First-principles data

HgMgTe$_2$ (space group No. 122), vacancy on the Mg sublattice / hybrid DFT (HSE06) (remark: further charges may be stable) / (+2/0) level relative to the valence band maximum 0.44 eV / (+2/0) level's depth below the conduction band minimum 1.19 eV / (0/-2) level relative to the valence band maximum 0.76 eV / (0/-2) level's depth below the conduction band minimum 0.87 eV